DFT results

We ran PBEsol on W6 cluster adsorbed on the bare TiN(111) surface with Ti termination (energetically preferred flat adsorption geometry) (remark: the slab's magnetism may be an artefact) and found that its min. d(W–W), intracluster is 2.36 Å, its shortest bond length to surface Ti is 2.49 Å, its Q_Bader of the cluster is -3.22 e, its net Hirshfeld spin moment of the cluster is 0.0 Bohr magnetons and its adhesion energy from a single-point free-cluster reference at the supported geometry (positive if bound) is 20.54 eV.